r2SCAN+rVV10 predicts that a W atom (bonded to 2 O and 2 Cl, and to O of the surface) of intact adsorbed WO2Cl2 on α-cristobalite SiO2(101) with 4.9 single silanols per nm² (coverage 0.61 per nm²) has a smallest bond length d(W–O) of 1.69 Å, a d_max(W–O) of 1.72 Å, a r(W-Cl) of 2.26 Å, an interatomic distance of the W-O bond (adsorbate to substrate) of 2.47 Å and a height z (z = 0 at the top heavy atom of the adsorbate-free surface) of 1.8 Å. r2SCAN+rVV10 gives a surface W atom (bonded to 2 O and 10 W, and to N of the adsorbate; 1.1 Å below the adsorbate-free surface's top heavy atom) beside the adsorbed product of the step NH3 → NH2* + H* (NH3 dissociates at a bond to H) on W(110), with half a layer of O in threefold hollows (2×1) (coverage 0.88 per nm²) (remark: the product may have lower forms) a smallest bond length d(W–O) of 2.05 Å, a d_max(W–O) of 2.13 Å, a smallest bond length d(W–W) of 2.64 Å, a maximum bond distance r_max(W–W) of 3.22 Å and a W–N bond length to the adsorbate of 2.15 Å.